Computed values

| Compound | Symmetry | Case | Method | Remark | Result |
|---|---|---|---|---|---|
| HfV6P4 | P-6m2 | neutral V vacancy (11-fold site), 33-atom cell | optB88-vdW | doubtful: the average over energy may be far from the value at the Fermi level itself, and can even change the other way | average DOS within approximately ±0.4 eV of the Fermi level 0.877 states/eV per atom |
| triclinic RbSbS$_2$ | P$\bar{1}$ | neutral Rb vacancy (V$_{\mathrm{Rb}}$) (site 1 of 2), 32-atom cell, from the pure elements | DFT-LDA | doubtful: it includes the strain energy of another functional's geometry | ΔE$_f$ 3.65 eV |
| Ag4ZnIn2 | C2/m | (100) surface, 11.6 Å film | hybrid DFT (HSE06) | - | vacuum work function 3.88 eV |
| orthorhombic IrPTe (010) surface | Pca2$_1$ | 18.2 Å film | DFT (PBEsol) | - | surface energy 0.99 J m-2 |
| trigonal W$_3$MoS$_2$Se$_4$Te$_2$ | P3m1 | Br-on-Se substitution (Br$_{\mathrm{Se}}$) (site 3 of 4), 1 in 12 | MACE-MPA-0 (machine-learned potential) | doubtful: it includes the strain energy of another functional's geometry | ΔE$_{sub}$ 0.86 eV |
| orthorhombic Ta$_4$Ga$_2$C | Pbam | - | DFT (PBEsol) | - | mean atomic volume 15.5 Å3/atom |
| orthorhombic MoPtNi$_2$ | Pnma | Au-on-Pt substitution (Au$_{\mathrm{Pt}}$), 1 in 8 | vdW-DF2 | - | average DOS within approximately ±0.4 eV of the Fermi level 0.813 states/eV per atom |
| orthorhombic NbVMoSi$_2$ | Cmmm | - | hybrid DFT (HSE06) | - | average DOS within approximately ±0.4 eV of the Fermi level 0.453 states/eV per atom; mixing energy relative to Nb$_2$MoSi$_2$ and V$_2$MoSi$_2$ in the P4/mbm structure 18.74 meV atom⁻¹ |
| Hg4SSe3 | Amm2 | - | SCAN+rVV10 | - | ΔH$_f$ -0.18 eV/atom |
| orthorhombic Ca$_2$PdCuAl$_4$ | Amm2 | - | MACE-MPA-0 (machine-learned potential) | - | isotropic shear modulus μ (Hill approximation) 38.53 GPa; VRH-averaged elastic modulus E 94.47 GPa; Hill-averaged Poisson ratio 0.226; longitudinal wave speed c$_L$ in a polycrystal 5.334 km/s; transverse acoustic velocity v$_T$ in polycrystalline form 3.173 km/s; Debye temperature Θ$_D$ from the average sound velocity 389.1 K |
| monoclinic MgRuO$_4$ | P2/c | - | MACE-MPA-0 (machine-learned potential) | - | ΔH$_f$ -1.57 eV/atom |
| CoPt2Ni3 | P-3m1 | (10-10) surface, 9.1 Å film | DFT-LDA | doubtful: it includes the strain energy of another functional's geometry | surface energy 2.67 J m-2 |